1. Cd3Te2Se (Cc, No. 9), vanadium atom occupying a Cd lattice site, Wyck. 4a, frac. coords. 0 0.08 0, most defect-favoring growth limit: r2SCAN+rVV10 with HSE06 band edges E_f(q = +1, E_F = E_VBM) 0.47 eV, E_f(q = 0, E_F = E_VBM) 1.38 eV, E_f(q = -1, E_F = E_VBM) 3.72 eV
2. MgMnIn4Se8 (R3m, No. 160), (10-11) face, outermost layer In, subsurface 4 Se: r2SCAN+rVV10 work function Φ 5.70 eV